Simulation summary

Crystal	System	Functional	Remark	Result
amorphous Na2Si2O5	one H2O molecule	transition-state theory on r2SCAN on r2SCAN+rVV10 geometries	not checked against measurements; a learned potential made the glass; may hold only below about 10^-8 Pa; for the intact gas, which may also react with the glass; uncertain by an order of magnitude or more; a real film may be far more permeable; in some cells one of the path's saddles is unconfirmed, so the barrier may be too low, or a lower path may be missing	log10 permeability in mol/(m s Pa) at 25 °C (dilute-gas limit, median of 5 cells) -22.7
amorphous phase of GeS2	one Xe atom, at the bottleneck in one periodic cell, closest contact 3.35 Å between Xe of the gas and S of the glass, opening centred 2.1 Å from the nearest atom of the undisturbed structure	transition-state theory on r2SCAN+rVV10	not checked against measurements; a learned potential made the glass; bonds of the glass change; the top is approximate, as no saddle converged; uncertain by an order of magnitude or more; a real film may be far more permeable	log10 P at 25 °C for that cell (dilute-gas permeability P in mol/(m·s·Pa)) -29.8; log10 P at 200 °C for that cell (dilute-gas permeability P in mol/(m·s·Pa)) -24.1; log10 P at 400 °C for that cell (dilute-gas permeability P in mol/(m·s·Pa)) -21.2
non-crystalline SiO2 with 1 mol of OH per 6 mol of Si (simulation cell Si36O75H6)	one Cl2 molecule	transition-state theory on r2SCAN+rVV10	not checked against measurements; the glass is a bond-switching model; may hold only below about 10^3 Pa; uncertain by an order of magnitude or more; a real film may be far more permeable; in some cells a lower path may be missing, or counted from a lower form of the glass	log10 permeability in mol/(m s Pa) at 25 °C (dilute-gas limit, median of 5 cells) -36.4
amorphous phase of GeSe2	one H2O molecule	transition-state theory on rev-vdW-DF2 on r2SCAN+rVV10 geometries	not checked against measurements; a learned potential made the glass; may hold only below about 10^3 Pa; uncertain by an order of magnitude or more; a real film may be far more permeable; in some cells a lower path may be missing, or the top is approximate, as no saddle converged, or one of the path's saddles is unconfirmed, so the barrier may be too low	log10 permeability in mol/(m s Pa) at 25 °C (dilute-gas limit, median of 5 cells) -16.5
amorphous phase of MgSiO3	one N2 molecule, at the bottleneck in one periodic cell, closest contact 2.28 Å between N of the gas and O of the glass, opening centred 1.95 Å from the nearest atom of the undisturbed structure	transition-state theory on r2SCAN+rVV10	not checked against measurements; a learned potential made the glass; bonds of the glass change; a lower path may be missing; uncertain by an order of magnitude or more; a real film may be far more permeable	log10 P at 25 °C for that cell (dilute-gas permeability P in mol/(m·s·Pa)) -61.6; log10 P at 200 °C for that cell (dilute-gas permeability P in mol/(m·s·Pa)) -44.6; log10 P at 400 °C for that cell (dilute-gas permeability P in mol/(m·s·Pa)) -35.9; log10 P at 900 °C for that cell (dilute-gas permeability P in mol/(m·s·Pa)) -27.1
amorphous phase of Sc2O3	one Ar atom, at the bottleneck in one periodic cell, closest contact 2.46 Å between Ar of the gas and O of the glass, opening centred 2.05 Å from the nearest atom of the undisturbed structure	transition-state theory on r2SCAN+rVV10	not checked against measurements; a learned potential made the glass; bonds of the glass change; the gas only turns or shifts at the saddle; a lower path may be missing; uncertain by an order of magnitude or more; a real film may be far more permeable	log10 P at 25 °C for that cell (dilute-gas permeability P in mol/(m·s·Pa)) -92.4; log10 P at 200 °C for that cell (dilute-gas permeability P in mol/(m·s·Pa)) -63.6; log10 P at 400 °C for that cell (dilute-gas permeability P in mol/(m·s·Pa)) -48.9
amorphous Y2Si2O7	one H2O molecule	transition-state theory on r2SCAN on r2SCAN+rVV10 geometries	not checked against measurements; a learned potential made the glass; for the intact gas, which may also react with the glass; uncertain by an order of magnitude or more; a real film may be far more permeable; in some cells the gas reacts beyond the saddle, or a lower path may be missing, or what the saddle joins is unconfirmed, or the barrier is only a lower bound for its path, or one of the path's saddles is unconfirmed, so the barrier may be too low, or the top is approximate, as no saddle converged	log10 permeability in mol/(m s Pa) at 200 °C (dilute-gas limit, median of 5 cells) -32.7; log10 permeability in mol/(m s Pa) at 400 °C (dilute-gas limit, median of 5 cells) -27.7; log10 permeability in mol/(m s Pa) at 900 °C (dilute-gas limit, median of 5 cells) -22.6
amorphous phase of Al2O3	one triplet O2 molecule, bottleneck geometry for a single cell: centre to nearest atom of the empty glass 1.27 Å, shortest guest–glass separation O···O 2.14 Å	transition-state theory on r2SCAN+rVV10	not checked against measurements; a learned potential made the glass; bonds of the glass change; the search can miss sites where the gas takes an electron or reacts; for the intact gas, which may also react with the glass; the gas only turns or shifts at the saddle; the gas is partly an ion, which semilocal DFT favours; the barrier is only a lower bound for its path; a lower path may be missing; uncertain by an order of magnitude or more; a real film may be far more permeable	log10 P at 25 °C for that cell (dilute-gas permeability P in mol/(m·s·Pa)) -97.1; log10 P at 200 °C for that cell (dilute-gas permeability P in mol/(m·s·Pa)) -67.0; log10 P at 400 °C for that cell (dilute-gas permeability P in mol/(m·s·Pa)) -51.7
regular-density glassy SiO2 (structure created by bond switching)	one HCl molecule	transition-state theory on PBE0-D3(BJ) on r2SCAN+rVV10 geometries	not checked against measurements; the glass is a bond-switching model; uncertain by an order of magnitude or more; a real film may be far more permeable; in some cells the gas only turns or shifts at the saddle, or the top is approximate, as no saddle converged	log10 permeability in mol/(m s Pa) at 200 °C (dilute-gas limit, median of 5 cells) -27.4; log10 permeability in mol/(m s Pa) at 400 °C (dilute-gas limit, median of 5 cells) -23.8; log10 permeability in mol/(m s Pa) at 900 °C (dilute-gas limit, median of 5 cells) -20.1
amorphous As2Se3	one H2O molecule	transition-state theory on r2SCAN+rVV10	not checked against measurements; a learned potential made the glass; may hold only below about 10^3 Pa; uncertain by an order of magnitude or more; a real film may be far more permeable; in some cells one of the path's saddles is unconfirmed, so the barrier may be too low, or a lower path may be missing	log10 permeability in mol/(m s Pa) at 25 °C (dilute-gas limit, median of 5 cells) -20.7
amorphous phase of GeO2	one HF molecule	transition-state theory on r2SCAN on r2SCAN+rVV10 geometries	not checked against measurements; a learned potential made the glass; may hold only below about 10^1 Pa; uncertain by an order of magnitude or more; a real film may be far more permeable; in some cells a lower path may be missing, or the gas reacts beyond the saddle, or one of the path's saddles is unconfirmed, so the barrier may be too low	log10 permeability in mol/(m s Pa) at 25 °C (dilute-gas limit, median of 5 cells) -15.2
amorphous SnO2	one N2 molecule, at one cell's bottleneck, in a ring of 6 Sn and 6 O atoms, centred 1.32 Å from the nearest atom of the undisturbed glass, closest contact N to O 2.26 Å	transition-state theory on r2SCAN+rVV10	not checked against measurements; a learned potential made the glass; bonds of the glass change; for the intact gas, which may also react with the glass; a lower path may be missing; uncertain by an order of magnitude or more; a real film may be far more permeable	log10 P at 25 °C for that cell (dilute-gas permeability P in mol/(m·s·Pa)) -106.6; log10 P at 200 °C for that cell (dilute-gas permeability P in mol/(m·s·Pa)) -73.1; log10 P at 400 °C for that cell (dilute-gas permeability P in mol/(m·s·Pa)) -56.0
amorphous phase of Zr2Al2O7	one triplet O2 molecule, at the bottleneck in one periodic cell, closest contact 1.89 Å between O of the gas and Al of the glass, opening centred 1.18 Å from the nearest atom of the undisturbed structure	transition-state theory on r2SCAN+rVV10	not checked against measurements; a learned potential made the glass; bonds of the glass change; the search can miss sites where the gas takes an electron or reacts; for the intact gas, which may also react with the glass; the gas is partly an ion, which semilocal DFT favours; some of the gas's spin passes to the glass; a lower path may be missing; uncertain by an order of magnitude or more; a real film may be far more permeable	log10 P at 25 °C for that cell (dilute-gas permeability P in mol/(m·s·Pa)) -101.7; log10 P at 200 °C for that cell (dilute-gas permeability P in mol/(m·s·Pa)) -70.1; log10 P at 400 °C for that cell (dilute-gas permeability P in mol/(m·s·Pa)) -54.1
amorphous phase of TiSi2O6	one He atom, at one cell's bottleneck, in a ring of 2 Ti, 4 Si and 6 O atoms, centred 2 Å from the nearest atom of the undisturbed glass, closest contact He to O 2.32 Å	transition-state theory on r2SCAN+rVV10	not checked against measurements; a learned potential made the glass; uncertain by an order of magnitude or more; a real film may be far more permeable	log10 P at 25 °C for that cell (dilute-gas permeability P in mol/(m·s·Pa)) -17.8; log10 P at 200 °C for that cell (dilute-gas permeability P in mol/(m·s·Pa)) -16.1; log10 P at 400 °C for that cell (dilute-gas permeability P in mol/(m·s·Pa)) -15.1; log10 P at 900 °C for that cell (dilute-gas permeability P in mol/(m·s·Pa)) -14.2
amorphous phase of Nb2O5	one H2O molecule, at the bottleneck in one periodic cell, closest contact 1.69 Å between H of the gas and O of the glass, opening centred 1.68 Å from the nearest atom of the undisturbed structure	transition-state theory on r2SCAN+rVV10	not checked against measurements; a learned potential made the glass; bonds of the glass change; for the intact gas, which may also react with the glass; what the saddle joins is unconfirmed; the barrier is only a lower bound for its path; one of the path's saddles is unconfirmed, so the barrier may be too low; a lower path may be missing; uncertain by an order of magnitude or more; a real film may be far more permeable	log10 P at 200 °C for that cell (dilute-gas permeability P in mol/(m·s·Pa)) -23.7; log10 P at 400 °C for that cell (dilute-gas permeability P in mol/(m·s·Pa)) -21.4
amorphous phase of Y2O3	one H2 molecule, at one cell's bottleneck, in a ring of 5 Y and 5 O atoms, centred 1.3 Å from the nearest atom of the undisturbed glass, closest contact H to O 1.81 Å	transition-state theory on r2SCAN+rVV10	not checked against measurements; a learned potential made the glass; bonds of the glass change; for the intact gas, which may also react with the glass; uncertain by an order of magnitude or more; a real film may be far more permeable	log10 P at 25 °C for that cell (dilute-gas permeability P in mol/(m·s·Pa)) -42.0; log10 P at 200 °C for that cell (dilute-gas permeability P in mol/(m·s·Pa)) -31.5; log10 P at 400 °C for that cell (dilute-gas permeability P in mol/(m·s·Pa)) -26.3